First-principles data

According to PBEsol, BaSrAlTaO6 (F-43m) (remark: doubtful: the cell and its end members may not have kept one structure) has a mixing energy relative to Sr2AlTaO6 and Ba2AlTaO6 in the Fm-3m structure of 6.435 meV per atom.